With PBEsol, we obtain for RuNiSi2 in P21 (-1.6% [001] uniaxial strain) an energy relative to the unstrained cell of 2.636 meV/atom and a uniaxial stress, positive in tension of -4.375 GPa.